When the (001) facet of PdRb<sub>2</sub>H<sub>2</sub> (#139) (thickness t = 6.3 Å) is calculated with TASK (remark: doubtful: the result may have an error that comes from the set-up or the analysis), the calculated minimum direct band gap is 1.933 eV.

When the (110) facet of B<sub>2</sub>CS (#122) (thickness t = 8.8 Å) is calculated with HSEsol, the calculated minimum direct band gap is 2.176 eV.

We ran HSE on the (010) facet of Tl<sub>2</sub>Li<sub>3</sub>Br<sub>5</sub> (#12) (thickness t = 4.2 Å) and found that its calculated minimum direct band gap is 4.952 eV.

We ran HSE on the (010) facet of WScN<sub>3</sub> (#11) (thickness t = 3.5 Å) and found that its calculated minimum direct band gap is 2.420 eV.

When the (001) surface of RbNaZnS2 (C2/c) (10.6 Å film) is calculated with HSE, the calculated minimum direct band gap is 3.154 eV.

When the (100) facet of MgK<sub>2</sub>GeS<sub>4</sub> (#121) (thickness t = 3.8 Å) is calculated with WC, the calculated minimum direct band gap is 2.712 eV.

We ran HISS on K<sub>2</sub>HOCl (#11) and found that its calculated minimum direct band gap is 6.281 eV.

We ran HSE on the (100) facet of AuLiS<sub>2</sub> (#12) (thickness t = 16.8 Å) (remark: doubtful: two programs disagree under PBEsol) and found that its calculated minimum direct band gap is 1.953 eV.

We ran HSE on a (001)-oriented film of Pb<sub>2</sub>O<sub>3</sub> (lead sesquioxide) (approx. thickness 9 Å, Si instead of the outermost Pb) and found that its calculated minimum direct band gap is 0.850 eV.

We ran HISS+SOC on the (110) surface of SrPtO3 (Cmcm) (9.2 Å film) and found that its calculated minimum direct band gap is 2.608 eV.

We ran HISS on a nanosheet of MoW<sub>2</sub>Ta<sub>2</sub>S<sub>10</sub> (#8) (1L) and found that its calculated minimum direct band gap is 0.805 eV.

We ran LDA on the (11-20) surface of Li2TiN2 (P-3m1) (9.1 Å film) and found that its calculated minimum direct band gap is 1.623 eV.